Computed values

Crystal; Symmetry; System; Theory; Remark; Result
ZrHf2N4; Cmcm, orthorhombic; -; DFT-PBEsol; -; "G_H 142.5 GPa; polycrystalline Young's modulus (Hill) 359.4 GPa; ν_H 0.262; polycrystalline longitudinal sound velocity 6.575 km s⁻¹; speed of sound (shear waves, polycrystal) 3.737 km s⁻¹; Debye temperature Θ_D from the average sound velocity 544.4 K"
SrSnO3; Cmcm; Pb substituting for Sn, 1 in 6; SOGGA; doubtful: it includes the strain energy of another functional's geometry; substitution energy E_sub 2.54 eV
La4SrTe5; I4/mmm, tetragonal; -; AM05; -; density of states within about 0.2 eV of the Fermi energy 0.617 states/eV per atom
W; Im-3m, cubic; -; BLYP; -; density of states within about 0.4 eV of the Fermi energy 0.535 states/eV per atom
ordered Hf0.2Zr0.2Ti0.6N; R3m, rhombohedral; -; DFT-r2SCAN; -; density of states within about 0.4 eV of the Fermi energy 0.380 states/eV per atom
WMo3P6SbAs; Cm; -; HSE12s; -; density of states within about 0.4 eV of the Fermi energy 0.135 states/eV per atom
InBiO3; Pnma, orthorhombic; Cd substitutional on Bi (CdBi), 1 in 8; DFT-PBEsol; doubtful; "total spin moment m_s of the cell 0.418 Bohr magnetons; largest on-site spin moment 0.023 Bohr magnetons"
V2TiC2; Immm, orthorhombic; (010) surface plane, 8.0 Å film; MS-PBEl; -; work function 3.86 eV
TiHf2Se2Te4; -; neutral vacancy on the Te sublattice (VTe) (next to 1 Hf and 2 Ti) in a sheet, 27-atom cell; DFT (LDA); -; density of states within about 0.4 eV of the Fermi energy 0.431 states/eV per atom
MoTa3N4; P2/m, monoclinic; (110) surface plane, 12.5 Å film; HISS; -; work function 4.48 eV
Sn3RuY; I4mm, tetragonal; (100) surface plane, 9.3 Å film; DFT-PBEsol; doubtful: the cells may differ in a second way, such as a distortion that only some of them made, so their differences needn't come from the stated change; surface formation energy 0.79 J m⁻²
Y2CrMnO6; P21/c; (010) surface, 8.5 Å film; r2SCAN+rVV10; not the ground state; largest on-site spin moment 3.370 Bohr magnetons
ordered Hf2Sn0.5Ge0.5; P4/mcc, tetragonal; (101) surface plane, 6.3 Å film; DFT (LDA); -; density of states within about 0.2 eV of the Fermi energy 0.907 states/eV per atom
Rb2Sb2Al2O7; P-3m1; -; PBEsol+D3(BJ); -; calculated band-gap energy 3.53 eV
PdIrSr2O6; P-1, triclinic; neutral Li interstitial (Li_i), 30-atom cell; DFT-r2SCAN; -; displacement d_max of the most displaced host atom 0.172 Å
GaInZrSc; P4mm, tetragonal; -; DFT-PBEsol; -; mean atomic volume 19.7 Å^3/atom
InHg2AgSe2S2; Fmm2, orthorhombic; -; mBEEF; -; ΔE_mix vs. I-42m AgHg2InS4 and I-42m AgHg2InSe4 4.833 meV atom⁻¹
Sn4Cu4Pd3Ni5; Pmmm, orthorhombic; -; MS1; doubtful: it includes the strain energy of another functional's geometry; E_f -0.19 eV/atom
AlCu4Ni2; R3m, rhombohedral; (11-20) surface plane, 3.8 Å film; EAM (force field); -; surface formation energy 1.73 J m⁻²
SnPd7P2Te2; I4/mmm, tetragonal; Sb substitutional on Te (SbTe), 1 in 4; DFT-r2SCAN; -; "a-axis length 3.932 Å; lattice constant c 28.81 Å; average distance from the dopant site to its 5 nearest neighbors 2.776 Å; volume change per atom 0.068 %"
Al6RhGe2; P-62m, hexagonal; -; DFT-HSE06; -; density of states within about 0.2 eV of the Fermi energy 0.154 states/eV per atom
Pd3Co5; I4/mmm, tetragonal; -; DFT-PBEsol; -; "elastic modulus C13 164.9 GPa; elastic modulus C33 305.6 GPa; elastic modulus C44 142.9 GPa; largest on-site spin moment 1.850 Bohr magnetons; ν_H 0.286"
CoSc4Sb; C2/c, monoclinic; -; PET-OMat-S+D3(BJ) (machine-learned potential); -; E_f -0.52 eV/atom
Pt4NiCu5; C2/m; -; DFT-PBEsol; -; magnetic moment per atom 0.06 μB/atom